Simulation summary

Calculations on a neutral P-on-Ga antisite defect (site 2 of 5) in Ga5InPAs5 [Cm] (36-atom simulation cell) with DFT-PBE yield a theoretical HOMO-LUMO gap of 0.000 eV.
Calculations on ordered Sn0.25Si0.5Ge0.25O2 [P-1] with DFT-PBEsol yield an electron effective mass of 0.31 m_e.
With DFT-PBEsol, we obtain for the (10-10) surface of PtVSi [P63/mmc] (3.6 Å film) an electron work function of 4.94 eV.
Calculations on the NiAs-type chromium monotelluride (11-20) surface [P6_3/mmc] (6.2 Å slab) with DFT-PBE yield an electron work function of 4.26 eV.
Calculations on La8O4SeS7 [Pm] with DFT-PBEsol yield a volume per atom of 22.3 Å³/atom.
Calculations on an isolated sheet of PtPdSTe [R3m] (1 monolayer) with r2SCAN+D3(BJ) yield an electronic DOS in a window of about ±0.2 eV centered on the Fermi energy of 0.593 states/eV per atom.
Calculations on a neutral In vacancy (site 1 of 3) in AlIn5N6 [R3] (24-atom simulation cell) with hybrid DFT (HSE06) yield a theoretical maximum gap around the Fermi energy of 0.521 eV, a theoretical HOMO-LUMO gap of 0.521 eV, a M_tot per cell of 3 μB and a largest on-site spin moment of 0.536 μB.
Calculations on an isolated sheet of GaSbTe3 with DFT-PBEsol yield an electronic DOS in a window of about ±0.4 eV centered on the Fermi energy of 0.309 states/eV per atom.
With DFT-PBEsol, we obtain for a (10-10)-oriented film of GaP (gallium(III) phosphide) (approx. thickness 10 Å, Sb instead of the outermost P) a mean nearest-neighbour distance of 2.377 Å, a vertical height h between the lowest and highest atoms of 9.111 Å and a shortest interatomic distance between a substituted site and the remainder of the film of 2.544 Å.
With vdW-DF-cx, we obtain for a neutral N vacancy (next to 2 Hf and 4 Zr) in ordered Hf0.6Zr0.4N [C2/m] (30-atom simulation cell) an electronic DOS in a window of about ±0.4 eV centered on the Fermi energy of 0.325 states/eV per atom.
With rev-vdW-DF2, we obtain for an I dopant on a S site in ordered GeS0.5Se0.5 [Pmn2_1] (1 in every 8 substituted) (remark: doubtful: it includes the strain energy of another functional's geometry) a substitutional energy of 0.94 eV.
With DFT (LDA), we obtain for the (11-20) surface of WSiC2 [P3m1] (9.3 Å film) a theoretical Eg of 0.00 eV.
Calculations on Pd substituting for Ag (6-fold site) in Sr2Ag5Zn5 [P6mm] (20% Pd) with DFT (r2SCAN) (remark: doubtful) yield an electronic DOS in a window of about ±0.4 eV centered on the Fermi energy of 0.450 states/eV per atom.
With rev-vdW-DF2, we obtain for an isolated sheet of BiSnSbTe4 [R3m] (1 monolayer) a mean nearest-neighbour distance of 3.086 Å, a vertical height h between the lowest and highest atoms of 11.23 Å and a unit-cell parameter a of 4.370 Å.
Calculations on Ta2AsP [Imm2] with DFT (r2SCAN) (remark: doubtful: it includes the strain energy of another functional's geometry) yield a formation energy of -0.81 eV per atom.
With DFT-PBE, we obtain for ordered SrHf0.75Zr0.25O3 [P4/m] (remark: doubtful: it includes the strain energy of another functional's geometry) a mixing energy relative to SrHfO3 and SrZrO3 in the I4/mcm structure of 0.518 meV atom⁻¹.